{"compound": "shorted metal-ferroelectric-metal structure of Pca2_1 Hf0.5Zr0.5O2(001) with O-terminated RuO2(100) as top and bottom electrodes", "system": "8 cation planes thick, ordered alloy, rutile RuO2 strained to fit the film, abrupt single-domain model, polarization counted from cubic fluorite, with 1/2 H added for each outermost cation at its top interface, polarized toward the top interface, at the interface that the polarization points toward", "method": "r2SCAN+rVV10", "remark": "not checked against measurements; an electrode reconstructed; the film reconstructed here", "vertical distance between the outermost film cations and the electrode's surface plane [angstrom]": 1.42, "buckling Δz of the first electrode plane [angstrom]": 0.35, "net Bader charge on the half of the electrode adjacent to the interface [e/nm²]": -4.32, "average net charge on the film's outermost hydrogen atoms from Bader analysis [e]": 0.65, "average net charge on the film's outermost oxygen atoms from Bader analysis [e]": -1.23, "largest outward offset of the film's H from its terminal cation layer [angstrom]": 1.95}
{"compound": "shorted metal-ferroelectric-metal structure of Pca2_1 Hf0.5Zr0.5O2(001) with Ti-terminated TiN(111) as top and bottom electrodes", "system": "8 cation planes thick, ordered alloy, rock-salt TiN strained to fit the film, single domain, polarization counted from cubic fluorite, with Ge in place of all the outermost cations at its top interface, polarized toward the top interface, at the interface that the polarization points away from", "method": "r2SCAN+rVV10", "remark": "not checked against measurements; an interface reacted", "vertical distance between the outermost film cations and the electrode's surface plane [angstrom]": 2.79, "buckling Δz of the first electrode plane [angstrom]": 0.19, "net Bader charge on the half of the electrode adjacent to the interface [e/nm²]": 6.20, "average net charge on the film's outermost oxygen atoms from Bader analysis [e]": -1.40, "largest outward offset of the film's O from its terminal cation layer [angstrom]": 1.70}
{"compound": "Ru/o-Hf0.5Zr0.5O2/Ru stack in short circuit ((111)-oriented Pca2_1 film, (0001)-oriented metal)", "system": "6 cation planes thick, ordered alloy, hcp Ru strained to fit the film, abrupt single-domain model, polarization counted from cubic fluorite, with Ge in place of all the outermost cations at its top interface, polarized toward the top interface, at the interface that the polarization points toward", "method": "r2SCAN+rVV10", "remark": "not checked against measurements; the film became distorted at an interface; the film reconstructed here", "vertical distance between the outermost film cations and the electrode's surface plane [angstrom]": 2.51, "buckling Δz of the first electrode plane [angstrom]": 0.23, "net Bader charge on the half of the electrode adjacent to the interface [e/nm²]": 2.93, "average net charge on the film's outermost oxygen atoms from Bader analysis [e]": -1.15, "largest outward offset of the film's O from its terminal cation layer [angstrom]": 1.41}
{"compound": "a shorted capacitor of wurtzite ZnO (0001) between N-ended ZrN(111) electrodes", "system": "8 cation planes thick, rock-salt ZrN strained to fit the film, abrupt single-domain model, at the interface that the polarization points toward", "method": "r2SCAN+rVV10", "remark": "not checked against measurements", "vertical distance between the outermost film cations and the electrode's surface plane [angstrom]": 2.03, "buckling Δz of the first electrode plane [angstrom]": 0.00, "net Bader charge on the half of the electrode adjacent to the interface [e/nm²]": -3.03, "average net charge on the film's outermost oxygen atoms from Bader analysis [e]": -1.26, "largest outward offset of the film's O from its terminal cation layer [angstrom]": -0.62}
{"compound": "Ni/o-Hf0.5Zr0.5O2/Ni stack in short circuit ((001)-oriented Pca2_1 film, (111)-oriented metal)", "system": "8 cation planes, ordered alloy film, fcc Ni strained in-plane to the film, monodomain with abrupt interfaces, P from cubic fluorite, interface where P ends (points into the electrode)", "method": "r2SCAN+rVV10", "remark": "not checked against measurements", "vertical distance between the outermost film cations and the electrode's surface plane [angstrom]": 2.34, "buckling Δz of the first electrode plane [angstrom]": 0.42, "net Bader charge on the half of the electrode adjacent to the interface [e/nm²]": -1.42, "mean magnetic moment in the electrode's first plane [μB]": 0.63, "average net charge on the film's outermost oxygen atoms from Bader analysis [e]": -1.26, "largest outward offset of the film's O from its terminal cation layer [angstrom]": 0.58}
{"compound": "a shorted capacitor of wurtzite Zn0.67Mg0.33O (0001) between Ir-ended IrAl(001) electrodes", "system": "8 cation planes thick, ordered alloy with zigzag chains of the rarer cation, CsCl-type IrAl strained to fit the film, abrupt single-domain model, at the interface that the polarization points away from", "method": "r2SCAN+rVV10", "remark": "not checked against measurements; the electrode is strained by up to 6.2%", "vertical distance between the outermost film cations and the electrode's surface plane [angstrom]": 2.60, "buckling Δz of the first electrode plane [angstrom]": 0.12, "net Bader charge on the half of the electrode adjacent to the interface [e/nm²]": 2.64, "average net charge on the film's outermost oxygen atoms from Bader analysis [e]": -1.27, "largest outward offset of the film's O from its terminal cation layer [angstrom]": 0.75}
{"compound": "shorted metal-ferroelectric-metal structure of Pca2_1 Hf0.5Zr0.5O2(001) with Ta-terminated TaN(111) as top and bottom electrodes", "system": "8 cation planes thick, ordered alloy, rock-salt TaN strained to fit the film, abrupt single-domain model, polarization counted from cubic fluorite, with 1 O added for each outermost cation at its top interface, polarized toward the top interface, at the interface that the polarization points away from", "method": "r2SCAN+rVV10", "remark": "not checked against measurements; an electrode reconstructed", "vertical distance between the outermost film cations and the electrode's surface plane [angstrom]": 2.80, "buckling Δz of the first electrode plane [angstrom]": 0.14, "net Bader charge on the half of the electrode adjacent to the interface [e/nm²]": 5.05, "average net charge on the film's outermost oxygen atoms from Bader analysis [e]": -1.35, "largest outward offset of the film's O from its terminal cation layer [angstrom]": 1.60}
{"compound": "(0001)-oriented wurtzite Zn0.67Mg0.33O between short-circuited silicon-terminated CoSi2(111) electrodes", "system": "8 cation planes thick, ordered alloy with zigzag chains of the rarer cation, fluorite-type CoSi2 strained to fit the film, single domain, at the interface that the polarization points away from", "method": "r2SCAN+rVV10", "remark": "not checked against measurements; an electrode reconstructed; an interface reacted", "vertical distance between the outermost film cations and the electrode's surface plane [angstrom]": 2.35, "buckling Δz of the first electrode plane [angstrom]": 0.57, "net Bader charge on the half of the electrode adjacent to the interface [e/nm²]": 6.21, "average net charge on the film's outermost oxygen atoms from Bader analysis [e]": -1.52, "largest outward offset of the film's O from its terminal cation layer [angstrom]": 1.50}
{"compound": "shorted capacitor of polar (Pca21) Hf0.5Zr0.5O2 (001) on Ti-ended TiN(111) and under Pd(111)", "system": "8 cation planes thick, ordered alloy, rock-salt TiN and fcc Pd strained to fit the film, abrupt single-domain model, polarization counted from cubic fluorite, polarized toward the top interface, at the interface that the polarization points toward", "method": "r2SCAN+rVV10", "remark": "not checked against measurements; the top electrode is strained by up to 5.4%; the film reconstructed here", "vertical distance between the outermost film cations and the electrode's surface plane [angstrom]": 2.37, "buckling Δz of the first electrode plane [angstrom]": 0.06, "net Bader charge on the half of the electrode adjacent to the interface [e/nm²]": -2.67, "average net charge on the film's outermost oxygen atoms from Bader analysis [e]": -1.24, "largest outward offset of the film's O from its terminal cation layer [angstrom]": 0.11}
{"compound": "a shorted capacitor of monoclinic (P21/c) ZrO2 (001) between RuAl(110) electrodes", "system": "8 cation planes thick, clamped to the polar phase's lattice, twofold axis a along the polar phase's long axis, CsCl-type RuAl strained to fit the film, abrupt single-domain model, at the narrower of its two interfaces", "method": "r2SCAN+rVV10", "remark": "not checked against measurements", "vertical distance between the outermost film cations and the electrode's surface plane [angstrom]": 2.59, "buckling Δz of the first electrode plane [angstrom]": 0.65, "net Bader charge on the half of the electrode adjacent to the interface [e/nm²]": 2.25, "average net charge on the film's outermost oxygen atoms from Bader analysis [e]": -1.38, "largest outward offset of the film's O from its terminal cation layer [angstrom]": 1.18}
{"compound": "a shorted capacitor of tetragonal (P42/nmc) ZrO2 (100) between N-ended TiN(111) electrodes", "system": "8 cation planes thick, clamped to the polar phase's lattice, pseudocubic indices, fourfold axis in the plane along the polar phase's long axis, rock-salt TiN strained to fit the film, abrupt single-domain model, at the narrower of its two interfaces", "method": "r2SCAN+rVV10", "remark": "not checked against measurements; an electrode reconstructed; the film reconstructed here", "vertical distance between the outermost film cations and the electrode's surface plane [angstrom]": 3.03, "buckling Δz of the first electrode plane [angstrom]": 0.38, "net Bader charge on the half of the electrode adjacent to the interface [e/nm²]": -0.21, "average net charge on the film's outermost oxygen atoms from Bader analysis [e]": -1.28, "largest outward offset of the film's O from its terminal cation layer [angstrom]": 0.74}
{"compound": "(001)-oriented tetragonal BaTiO3 film (P4mm) sandwiched between shorted oxygen-terminated IrO2(110) electrodes", "system": "11 cation planes thick, ending in TiO2, rutile IrO2 strained to fit the film, abrupt single-domain model, polarity named as it started, at the interface that the polarization points toward", "method": "r2SCAN+rVV10", "remark": "not checked against measurements; the film didn't stay uniform, so its phase and any polarization are only the starting ones", "vertical distance between the outermost film cations and the electrode's surface plane [angstrom]": 1.63, "buckling Δz of the first electrode plane [angstrom]": 0.09, "net Bader charge on the half of the electrode adjacent to the interface [e/nm²]": -0.96, "average net charge on the film's outermost oxygen atoms from Bader analysis [e]": -1.13, "largest outward offset of the film's O from its terminal cation layer [angstrom]": 0.83}